compound & symmetry & system & functional & remark & result \\
\hline
cubic Si (elemental silicon) & Fd-3m, no. 227 & substitutional Ir on the Si site at the Lomer dislocation core, Burgers vector 1/2⟨110⟩, line along ⟨110⟩, glide plane (001), core structure: 5/7 ring, one defect per 15.4 Å of line & r²SCAN & this method missed its lab check; may be much too strong, as the cell's other dislocations add to the shear; the crystal between the cell's cores is strongly sheared & binding energy to the dislocation (positive = attractive) for a mid-gap Fermi level, charge state -1 at the core and +1 in the bulk 0.72 eV; Eb to the dislocation (q = +1, Eb > 0 attractive) 0.29 eV; Eb to the dislocation (q = 0, Eb > 0 attractive) 0.60 eV; Eb to the dislocation (q = -1, Eb > 0 attractive) 1.15 eV \\
SiC & P63mc & interstitial He at the Si core of the Frank partial of vacancy type, 4H polytype, Burgers vector 1/4[0001], line along ⟨11-20⟩, fault plane (0001), lowest core structure found, one defect per 12.3 Å of line & HSE06 on r²SCAN geometries & the same calculation in r2SCAN missed its lab check in Si; the clean core has a lower form, which was corrected for & Eb to the dislocation (Eb > 0 attractive), EF − E_VBM = 0.59 eV 1.85 eV; Eb to the dislocation (Eb > 0 attractive), EF − E_VBM = 2.27 eV 1.38 eV \\